* Pt5NiGe3 (space group Amm2), (010) surface, 17.3 Å film: r2SCAN+rVV10 surface energy per unit area 1.64 J/m2
* SrAuBiSe3 (space group P21/m), (110) surface, 10.8 Å film: LDA (remark: doubtful: it includes the strain energy of another functional's geometry) surface energy per unit area 0.81 J/m2
* Zr5RuCo4 (space group P4/mmm), (110) surface, 9.0 Å film: HSEsol (remark: doubtful: it includes the strain energy of another functional's geometry) surface energy per unit area 2.33 J/m2
* ScAgSnS$_3$(010) surface (space group #63), 20.5 Å thick film: r2SCAN (remark: doubtful: it includes the strain energy of another functional's geometry) surface energy per unit area 0.21 J/m2
* ordered Sc$_{0.4}$In$_{0.6}$N(11-20) surface (space group #160), 3.5 Å thick film: LDA (remark: doubtful: it includes the strain energy of another functional's geometry) surface energy per unit area 1.48 J/m2
* NbRuGe(11-20) surface (space group #187), 4.2 Å thick film: r2SCAN+D3(BJ)+SOC surface energy per unit area 2.51 J/m2
* LaAlWO$_6$(11-20) surface (space group #149), 10.1 Å thick film: PBEsol surface energy per unit area 1.06 J/m2
* chalcopyrite CdSiSb$_2$(110) surface, 9.0 Å thick film: PBEsol surface energy per unit area 0.51 J/m2
* KScSeTe (space group R3m), (11-20) surface, 4.1 Å film: LDA (remark: doubtful: it includes the strain energy of another functional's geometry) surface energy per unit area 0.41 J/m2
* Y$_3$CuAl$_3$Si$_2$(10-10) surface (space group #189), 5.9 Å thick film: HISS (remark: doubtful: it includes the strain energy of another functional's geometry) surface energy per unit area 1.30 J/m2
* ordered Mg$_{0.2}$Hg$_{0.8}$Se$_{0.2}$Te$_{0.8}$(100) surface (space group #44), 6.8 Å thick film: PET-MAD-S 1.6 (machine-learned potential) surface energy per unit area 0.25 J/m2
* InGa3AlP5 (space group Cm), (010) surface, 5.9 Å film: HSE06 surface energy per unit area 0.88 J/m2